Computed values

1. Ir(111) (clean), band of the C-C stretch of CH3 bonded to C (2 modes per cell) at the reacting site before the step ZnEt* → Zn* + Et* (earlier: ZnEt2 dissociates at its bond to Et), 1.0 nm² surface cell: PBEsol d$_{avg}$ of the bonds involved in the stretching mode 1.515 Å
2. InAs (F$\bar{4}$3m), compressive loading in the [110] direction, uniaxial stress state: r2SCAN (remark: not checked against measurements; approximate; only a few wavevectors were tested) true stress at the onset of the first instability (elastic) 12.6 GPa, compressive engineering strain at first instability 12.8 %
3. perovskite-type BaTiO$_{3}$ in which bismuth replaces 4 of the barium atoms and scandium replaces 4 of the titanium atoms in 8 formula units, one SQS, stress-free, space group Cc, pseudocubic axes a ≤ b ≤ c, single domain at 0 K and fixed strain: LDA (remark: the same calculation in r2SCAN+rVV10 missed its lab check; the cell is polar, so this may be a frozen ferroelectric's response) ΔD/(ε$_{0}$ ΔE) along b between E = ±1 MV/cm 53.5, P$_{ind}$ along b (E = 1 MV/cm, stiffer sense) 4.27 μC/cm², ESD at 1 MV/cm along b (stiffer bias polarity) 2.09 J/cm³, ΔP$_{b}$ from 0 to 1 MV/cm (E ∥ b, softer sense) 5.01 μC/cm², ESD at 1 MV/cm along b (softer bias polarity) 2.60 J/cm³
4. alpha-GaN, N self-interstitial complexed with a Sc-for-Ga substitution, charge +2, spin 1/2, about Cs symmetry, nucleus: Ga with 4 N at 1.91 to 2.01 Å, 4.54 Å from the atom with the most spin, mean of 2 alike: r2SCAN on HSE06 geometries (remark: the sign means little, as η is near 1) ⁶⁹Ga quadrupole coupling constant 19.3 MHz
5. Mo(110) (clean surface), Hf atom (bonded to 4 O, and to Mo of the surface) of intact adsorbed Hf(OiPr)4, adsorbate coverage of 0.65 per nm²: r2SCAN ΔSCF on r2SCAN+rVV10 geometries (remark: not checked against measurements; less sure for a transition metal in a compound) core-level Hf 4f7/2 binding-energy shift (relative to Hf bonded to 4 O in gaseous Hf(OiPr)4, after adding the adsorbate-free surface's work function) -1.27 eV, initial-state part of the Hf 4f7/2 shift (relative to Hf bonded to 4 O in gaseous Hf(OiPr)4, after adding the adsorbate-free surface's work function) 1.59 eV, final-state (screening) part of the Hf 4f7/2 shift (relative to Hf bonded to 4 O in gaseous Hf(OiPr)4, after adding the adsorbate-free surface's work function) -2.86 eV
6. MgZn$_{7}$Se$_{8}$ (F$\bar{4}$3m), Ga-for-Zn substitution, ordered alloy, 24g, 4 Se first neighbours averaging 2.46 Å, elemental-reservoir limit with zero chemical potential offsets: rev-vdW-DF2 with HSE06 band edges (remark: not checked against measurements) ΔH$_{f}$ (E$_{F}$ = E$_{VBM}$ + E$_{g}$/2) 0.33 eV, q minimizing the formation energy E$_{f}$(q) at E$_{F}$ = E$_{g}$/2 above the VBM 1 e
7. OsAl (Pm$\bar{3}$m), Pt diffusion via vacancies, substitutional on the Os site, paired with an Os vacancy, chemical potentials limited by the elemental phases or spontaneous vacancy formation, competing compounds neglected: RPBE on r2SCAN geometries (remark: the same calculation in r2SCAN missed its lab check; an upper bound; diffusion in real samples may be far faster) E$_{a}$ for diffusion, equilibrium c$_{v}$, Os-rich 3.98 eV, E$_{a}$ for diffusion, equilibrium c$_{v}$, Al-rich 3.26 eV
8. H-terminated Si(110) (apart from the reaction site), band of the Ge-H stretch of GeH bonded to Ge and two Si (one mode per cell) at the reacting site before the step Br* + H* → HBr(g) (at two bonded surface atoms (Ge-Br and Ge-H)), 1.3 nm² surface cell: r2SCAN+rVV10 harmonic vibrational wavenumber ν̃ 2075 1/cm, Morse-corrected vibrational frequency 1995 1/cm, harmonic wavenumber with deuterium substituted for hydrogen 1477 1/cm
9. H-terminated 2×1 surface of 3C-SiC(001), reaction NH3(g) + H* → NH2* + H2(g) (exchange with a surface group; the two bonds swap partners) at a surface Si atom, 1.52 nm² supercell: r2SCAN+rVV10 (remark: not checked against measurements) E$_{a}$ (relative to the adsorbed state) 1.54 eV, ΔE‡ measured from the infinitely separated reactants 1.31 eV, barrier for the back reaction of the adsorbed products 1.69 eV, max(E$_{j}$ − E$_{i}$) over all states i and later states j of the reaction path, including the desorbed state 1.54 eV
10. zinc blende GaAs, Sn-for-Ga substitution complexed with a Cu-for-Ga substitution, charge -1, atom: Sn with 4 As at 2.58 to 2.61 Å, part of the defect: HSE06 ΔSCF on r2SCAN geometries (remark: such values missed their lab check, which had only other elements; one k-point can split like atoms by about 0.3 eV) Sn 3d BE shift referenced to the tin-on-gallium defect with charge +1 -0.59 eV
11. boron ingress at the (110) face of niobium, 1.6 B/nm², most stable site at depth ≤ 2.15 Å → most stable site at 2.15–4.3 Å depth: BEEF-vdW on rescaled rev-vdW-DF2 geometries (remark: not checked against measurements) overall activation barrier E$_{a}$ (not ZPE-corrected) 1.36 eV
12. BN (F-43m), Sr on B's site, with the pure elements as reservoirs: rev-vdW-DF2 with HSE06 band edges (remark: not converged with the cell's size; not checked against measurements) ΔH$_{f}$ (E$_{F}$ = E$_{VBM}$ + E$_{g}$/2) 14.08 eV, q minimizing the formation energy E$_{f}$(q) at E$_{F}$ = E$_{g}$/2 above the VBM -1 e
13. Ta(CH$_{3}$)$_{2}$(NH)Cl_ad on N-term. ε-TaN(10$\bar{1}$1): rev-vdW-DF2 (remark: some starts fell apart, so it may be short-lived) q$_{Bader}$(ads) -0.74 e, work function shift on adsorption at 1 adsorbate per 1.12 nm² 0.49 eV, highest-frequency harmonic mode of the adsorbate 3334 1/cm
14. CH$_{3}$OH* → CH$_{3}$O* + H* on Si/Ti-terminated Ti$_{5}$Si$_{3}$(0001): harmonic transition-state theory on r2SCAN+rVV10//rev-vdW-DF2 (remark: the same calculation in rev-vdW-DF2 missed its lab check on barriers; run without spin, with rev-vdW-DF2's change with spin added; the program warned about an electronic state; the saddle is mainly another motion than the bond's breaking) log10(k$_{1}$/s⁻¹), forward step, T = 200 °C 11.1, log10(k$_{1}$/s⁻¹), forward step, T = 300 °C 11.3, log10(k$_{1}$/s⁻¹), forward step, T = 400 °C 11.5, log10 of the reverse rate constant in s⁻¹ at 300 °C, per site at unit coverages -15.2, common logarithm of the reaction probability per molecule striking the surface from the gas at 300 °C 0.0
15. amorphous ternary oxide containing gallium and zinc in a mole ratio of 1 to 1, Zn atom (bonded to 4 O at 1.89 to 2.05 Å) (the lower in coupling of 2 such), undefected host, quenched structure no. 3: LAK on r2SCAN geometries (remark: such values missed their lab check; a learned potential made the glass) C_Q(⁶⁷Zn) -23.3 MHz
16. substitutional Si replacing one Ti atom at a depth of 0.2 Å beneath the TiN(100) surface: BEEF-vdW on rescaled rev-vdW-DF2 geometries (remark: the same calculation in rev-vdW-DF2 missed its lab check on pure metals) substitutional formation energy E$_{form}$ (Si supplied by solid silicon, Ti removed to solid titanium) 3.54 eV
17. a-La$_{2}$Si$_{2}$O$_{7}$, reaction Si-O + NH3 → Si-NH2 + H-O of one molecule with one Si-O bond, for one 1.62 Å Si–O bond chosen for a low-energy transition state, attacked Si bonded to 4 O, leaving O bonded to 1 Si and 2 La at 85° and 125° to that bond: PBE0-D3(BJ) on r2SCAN+rVV10 geometries (remark: not checked against measurements; a learned potential made the glass; other bonds change too; the search is unsure in glasses with a metal) E(pre-reaction complex) − E(empty glass) − E(free molecule) -1.13 eV
18. monoclinic HfO2(010) between TiN(001) electrodes with 3.7 more O per nm², Si on Hf's site (3.6 Å into the monoclinic HfO2(010) from the electrode's outer plane; nearest its centre are Si at 0.0 Å, O at 1.6 Å and O at 1.6 Å) in a stack: PBEsol on r2SCAN geometries (remark: atoms' shifts narrowly missed their lab check; one small model of the interface; includes a wider rearrangement of the stack) defect-induced chemical shift of the hafnium 4f binding energy (initial state, one atom, higher-valued of 2 environments at 3.5 Å from the defect centre) 0.08 eV, defect-induced initial-state ΔE$_{B}$(Hf 4f) for one atom at a distance of 3.6 Å from the defect center 0.26 eV, defect-induced initial-state ΔE$_{B}$(Hf 4f) for one atom at a distance of 3.7 Å from the defect center -0.03 eV
19. OH⁻-mediated Si–O bond scission in aqueous SiH(CH$_{3}$)$_{2}$-OSiH$_{3}$ (a molecular model of a silylated oxide or low-dielectric-constant film), explicit solvation by 3 further H2O, 1 mol dm⁻³ etchant, by an associative mechanism: r2SCAN-D4/SMD//B3LYP-D4 (remark: this method missed its lab check) ΔG‡ at 25 °C (maximum rise in G from the reactants or any prior minimum) 53.7 kJ/mol, log10 k (Eyring, per bond, k in s⁻¹, 25 °C, 1 M etchant) 3.4
20. hydroxylated rutile SnO$_{2}$(110) with terminal OH at 4.7 nm⁻² and bridging OH at 4.7 nm⁻², reaction OH* + N2H4 → NHNH2* + H2O (surface group's replacement), 1.29 nm² supercell: transition-state theory on HSE06-D3(BJ)//r2SCAN+rVV10 (remark: not checked against measurements; a spin crossing wasn't calculated; charge probably enters the slab's conduction band, so it's sensitive to the k-mesh and method; its electronic state is in doubt; sensitive to the slab's thickness) lg(k/s⁻¹), adsorbed state → TS, at 300 °C 1.9, lg(k/s⁻¹), adsorbed state → TS, at 400 °C 3.6
21. polar o-HfO$_{2}$ (100) (bulk Pmn2_1, free-standing slab, 8 cation layers), reference cell for hkl: 3.4 × 5.1 × 3.8 Å, adsorbate loading per face: 2 H$_{2}$O per 39 Å²: r2SCAN+rVV10 (remark: the same calculation in HSE06 missed its lab check; sensitive to the arrangement of H; the k-mesh can miss a band edge) ionisation energy I from bulk E$_{v}$ (mean of top and bottom faces) 6.92 eV
22. Zn$_{2}$SnO$_{4}$ (P$_{4122}$):W_Zn 6.25%, 1.5×10²¹ cm⁻³, ordered neutral dopants, site CN = 6 (O neighbors), undoped-host lattice (r2SCAN), site sym. 2, w/o SOC: HSE06 on r2SCAN geometries (remark: not checked against measurements) electron Fermi energy (E$_{F}$ − E$_{c}$) with the donors replaced by host atoms and their electrons compensated by jellium 1.439 eV
23. interstitial H in amorphous InGaZnO4 of low density (5.53 g/cm³), charge +1, as a hydroxyl whose O is bonded to Ga at 1.90 Å, Zn at 2.10 Å, Zn at 2.13 Å, with the next O 1.83 Å from H: r2SCAN (remark: a learned potential made the glass; this method's wavenumbers just missed their lab check) O-H stretching vibration wavenumber without anharmonic correction 3196 1/cm, bond length d(O-H) 0.993 Å, Bader net charge on hydrogen 0.62 e
24. CdSe (P63mc), Ga on Cd's site at the I2 stacking fault on (0001), charge +1, relative to its site in the bulk on the polar fault's lower-energy side: r2SCAN (VASP) (remark: not checked against measurements; uncertain by about 0.01 eV from the potential step across the fault) relative energy of the site with local cubic stacking 0.4 Å from the fault midplane on the cation-face side 0.019 eV, site energy E$_{site}$ in cubic (ABC) stacking at a distance of 3.1 Å from the central plane of the fault in the anion-face direction -0.005 eV, E$_{seg}$ (hexagonal stacking, 4.0 Å from the fault midplane toward the cation face) 0.048 eV, E$_{seg}$ (hexagonal stacking, 11.1 Å from the fault midplane toward the cation face) 0.052 eV